Task: estimate the rev-vdW-DF2 result for the reaction HCN* → CH* + N* on Si-terminated C49-TiSi2(021) (axes a < c < b) (remark: this method missed its lab check).
Answer: activation barrier from the adsorbed reactant 0.76 eV and energy of the transition state relative to the gas-phase reactant -1.20 eV

Q: What does r²SCAN-D4//ωB97X-D3(BJ) give for the gas-phase dissociative ionization e⁻ + GeHMeCl2 → GeHCl2⁺ + CH3 + 2 e⁻ (remark: not checked against measurements)?
A: The thermochemical threshold energy at 0 K is 11.38 eV.

Q: What does harmonic transition-state theory on RPBE//rev-vdW-DF2 give for the splitting of surface-bound MoBr3 into surface-bound MoBr2 and one bromine adatom on the (001) face of beta-Mo2N terminated by molybdenum and nitrogen (remark: no saddle, as the path falls straight to the products; a reactant or product has no intact minimum)?
A: The log10 of the backward rate constant in s⁻¹ (300 °C, per site at unit coverages) is 6.5.

Q: What does r²SCAN+rVV10 give for one HF molecule in amorphous silicon oxycarbide with 9% C and no H (modelled as Si42C10O64) (at one cell's bottleneck, in a ring of 7 Si and 7 O atoms, centred 2.3 Å from the nearest atom of the undisturbed glass, closest contact H to O 1.57 Å) (remark: not checked against measurements; the glass is a bond-switching model; for the intact gas, which may also react with the glass)?
A: The barrier to permeation (highest point of the easiest path through the glass, relative to the free gas) is -0.07 eV, the barrier to diffusion (highest point of the easiest path through the glass, relative to the lowest site) is 0.46 eV and the zero-point correction to the barrier to permeation is 0.08 eV.

Task: estimate the r2SCAN meta-GGA result for Ru (P63/mmc) (in shear on (10-10) along [0001], other stresses relaxed).
Answer: strain energy (at 1.4% shear strain) 1.6 meV/atom, strain energy (at 3.5% shear strain) 10.2 meV/atom, strain energy (at 7% shear strain) 39.8 meV/atom, strain energy (at 10.5% shear strain) 84.9 meV/atom, strain energy (at 12.2% shear strain) 111.1 meV/atom and strain energy (at 14% shear strain) 138.5 meV/atom

Task: estimate the ωB97M-V//ωB97X-D3(BJ) result for Br⁺ elimination from YBr2⁺ in vacuum to yield YBr (remark: not checked against measurements).
Answer: dissociation energy at 0 K 9.35 eV

Q: What does r²SCAN+rVV10 give for Ir replacing one Pd atom in isolated 1L pentagonal PdSe2 (remark: such values missed their lab check)?
A: The transition level above valence band (+1/0) is -0.37 eV, the transition level below conduction band (+1/0) is 1.98 eV, the transition level relative to the vacuum level (+1/0) is -5.98 eV, the transition level above valence band (0/-1) is 1.01 eV, the transition level below conduction band (0/-1) is 0.60 eV and the transition level relative to the vacuum level (0/-1) is -4.61 eV.

Task: estimate the r²SCAN-D4//ωB97X-D3(BJ) result for the gas-phase dissociation GeCl2(OiPr) → GeCl(OiPr) + Cl (remark: not checked against measurements).
Answer: bond dissociation energy at 0 K 2.07 eV

Q: What does B3LYP-D4/C-PCM with no outer waters give for [Co(C2H4NO2)2(H2O)2] (solvent: water) (octahedral, quartet, ligand bound by 2 amine N and 2 carboxyl O; ligand, in any protonation state: glycinate)?
A: The O-H bond length of the most positive H is 0.971 Å, the zero-point energy is 494.6 kJ/mol and the coordination number of Co is 6.

Task: estimate the ωB97M-V//ωB97X-D3(BJ) result for gaseous InCl3(NCMe) (name: (acetonitrile)trichloroindium).
Answer: In 5s share of the extra electron's orbital in the fragmented anion 40 %, Cl 3p share of the extra electron's orbital in the fragmented anion 32 %, In 5p share of the extra electron's orbital in the fragmented anion 22 %, share of the extra electron's orbital in the fragmented anion that lies outside the free atoms' occupied shells 6 % and root-mean-square radius of the extra electron's orbital in the fragmented anion 2.1 Å

Q: What does transition-state theory on r²SCAN+rVV10 give for the reaction MoCl5 → MoCl4* + Cl* at a full inhibitor layer of 1,2,4-triazole (bound by triazole → C2H2N3* + ½ H2; 5.6 per nm²), less one molecule per cell, on clean (100) surface of TiN (1.78 nm² cell, gas at 10 Pa) (remark: not checked against measurements; from a constrained structure, not a true saddle; with estimated vibrations)?
A: The log10 of the reverse rate constant in s⁻¹ (400 °C) is 12.2 and the log10 of the forward rate per site in s⁻¹, ignoring the reverse reaction (400 °C) is 4.1.

Task: estimate the ωB97M-V without VV10//ωB97X-D3(BJ) result for gaseous SnF4(AsH3) (name: (arsine)tetrafluorotin).
Answer: dipole moment 6.16 D

Q: What does rev-vdW-DF2 give for one In atom filling a single Mo vacancy 5.0 Å beneath the Si-terminated (112) facet of tetragonal-phase MoSi2?
A: The height of In above the clean surface's top atoms is -4.91 Å, the displacement of In from the lattice site is 0.13 Å, the distance from In to the nearest Si is 2.73 Å, the distance from In to the nearest Mo is 3.13 Å, the Bader charge of In is 0.34 e and the largest displacement of a host atom is 0.45 Å.

Q: What does r2SCAN meta-GGA give for LuRu (Pm-3m) (remark: not checked against measurements)?
A: The product ρλ of resistivity and mean free path (constant mean free path) is 7.02 ×10⁻¹⁶ Ω m².

Task: estimate the PBE0-D3(BJ)//ωB97X-D3(BJ) result for the gas-phase dissociative ionization e⁻ + MoCp(NO) → MoCp + NO⁺ + 2 e⁻ (remark: not checked against measurements; a ground state's spin is unsure).
Answer: thermochemical threshold energy at 0 K 13.07 eV

Task: estimate the HSE06 hybrid DFT result for Cr on Ti's site in anatase TiO2 (I41/amd) (in its lowest form at each charge) (remark: the supercell may bias an open shell's anisotropy; not checked against measurements).
Answer: change in formation energy at a hydrostatic volume change of -1.5% (charge -1, Fermi level at the valence band top) -8 meV, change in formation energy at -2% biaxial strain in the (001) plane (charge -1, Fermi level at the valence band top) 189 meV and change in formation energy at -1% strain under uniaxial stress along [100] in the most favourable orientation (charge -1, Fermi level at the valence band top) 40 meV

Task: estimate the r2SCAN meta-GGA result for a Ga atom (bonded to 4 O; to 5 O without the defect; 3.11 Å from the defect) at an O vacancy holding one H (charge -1; as H on metal; the missing O was bonded to 3 Ga; nearest metals Ga at 1.8 Å, Ga at 2.4 Å, Ga at 2.5 Å, Ga at 2.6 Å and Zn at 3.0 Å) in amorphous Ga-Zn mixed oxide with a molar Ga-to-Zn ratio of 2:1 (remark: such values missed their lab check; a learned potential made the glass; metals trap two of the electrons, and in HSE06 such forms are almost never as stable as charge +1).
Answer: quadrupole coupling C_Q of ⁷¹Ga 15.1 MHz and field-gradient asymmetry η 0.52

Task: estimate the HSE06 ΔSCF on r²SCAN+rVV10 geometries result for a C atom (bonded to 3 H and O) of intact adsorbed MeOH on monoclinic HfO2 (-111) surface after fluorination (18.3 × 10¹⁴ F atoms/cm²) (coverage 0.76 per nm²) (remark: its lab check passed, but had no case like this; the surface is metastable, as it has a lower form; a bond of the surface opens).
Answer: core-level C 1s binding energy (from the vacuum level of the adsorbate-free surface, calibrated to one measured line) 293.05 eV

Task: estimate the scalar-relativistic Hartree-Fock result for an isolated pair of neutral Rh and Os atoms (lowest electronic state found, spin-unrestricted) (remark: unlike r2SCAN's).
Answer: net number of unpaired spins (0.8 Å apart) 5, net number of unpaired spins (0.9 Å apart) 5 and net number of unpaired spins (1.8 Å apart) 3

Q: What does rev-vdW-DF2 give for H2O* + I* -> HI* + OH* on Co (0001) (remark: this method missed its lab check)?
A: The activation barrier from the separately adsorbed reactants is 1.59 eV.

Task: estimate the r²SCAN+rVV10 result for rutile TiO2 ((100) film clamped to the lattice of IrO2, space group Pnn2) (remark: not checked against measurements).
Answer: strain energy relative to the stress-free cell 139.2 meV per formula unit, mean in-plane stress (positive if tensile) 7.5 GPa, strain imposed on the film's plane through the basal lattice constant (positive if tensile) -2.40 % and strain imposed on the film's plane through lattice constant c (positive if tensile) 7.12 %

Task: estimate the RPBE on r²SCAN+rVV10 geometries result for one Ni atom on free-standing single-layer 1H-MoS2 with 2 S vacancies at nearest separation across the two faces, at +2% (tensile) biaxial strain (remark: the same calculation in r2SCAN+rVV10 missed its lab check; the top is a crossing of two electronic states).
Answer: energy relative to the free atom (at the transition state for passing through) -1.95 eV and energy relative to an adatom on the pristine sheet (at the transition state for passing through) 0.78 eV

Task: estimate the ωB97M-V/SMD//B3LYP-D4 result for the aqueous cleavage of the Si-Si bond of Si(NH2)3-SiH3 (a cluster model of silicon-rich nitride) by HF (3 further explicit waters, etchant at 1 mol/L, associative path) (remark: this method missed its lab check).
Answer: electronic energy of the product complex relative to the separated reactants -223.9 kJ/mol

Q: What does ωB97M-V//ωB97X-D3(BJ) give for the reaction CHI⁺(g) → CH⁺(g) + I(g) (remark: not checked against measurements)?
A: The dissociation energy at 0 K is 4.64 eV.